## monoclinic HfO2 [P21/c], Ta on Hf's site, charge 0, spin 1/2, about C1 symmetry, nucleus: Hf with 7 O at 2.05 to 2.25 Å, 3.44 Å from the atom with the most spin
HSE06 results
remark: hardly checked against measurements for such a metal; the isotropic part lacks core polarization
¹⁷⁷Hf principal hyperfine coupling constant (smallest in magnitude): 9.05 MHz
¹⁷⁷Hf A-tensor eigenvalue of intermediate magnitude: 9.38 MHz
principal component of A(¹⁷⁷Hf) with the largest absolute value: 10.1 MHz